Simulation summary

Formula & System & Functional & d$_{min}$(W-Al) [Å] & d$_{min}$(W-Sc) [Å] & Solute-induced expansion normal to the boundary (relative to the clean boundary) [Å] \\
\hline
W substituting for Al at the Σ5 (210)[001] symmetric tilt grain boundary in L12 Al3Sc & 0.89 solute atoms per nm² & r²SCAN & 2.66 & 2.93 & -0.02 \\